First-principles data

Mg2ZnS2Se (Cmc21), (110) surface, 6.0 Å film by SCAN+rVV10 → CBM depth below vacuum 3.10 eV
TiRh5Zn2 (No. 139), neutral vacancy on the Rh sublattice (next to 8 Rh and 4 Ti), 32-atom simulation cell, with respect to the elemental phases by r²SCAN → formation energy E_f 2.85 eV
Zn2SnAs3(010) (No. 9), 18.3 Å slab by HISS (remark: doubtful: it includes the strain energy of another functional's geometry) → γ_surf 0.74 J m-2
CaLa2Zn (No. 99) by r²SCAN+SOC → heat of formation -0.12 eV per atom